Simulation summary

With HSE06 on r2SCAN geometries, we obtain for a Ga atom (bonded to 4 O; to 5 O without the defect; 3.59 Å from the defect) at interstitial H (charge -1; as H on metal; nearest metals In at 1.9 Å, In at 2.3 Å, Ga at 3.2 Å, In at 3.2 Å and In at 3.3 Å) in a-InGaZnO₄ (low density, 5.53 g/cc) (remark: such values missed their lab check; a learned potential made the glass; usually not the lowest form at this charge) a C_Q(⁷¹Ga) of 17.7 MHz.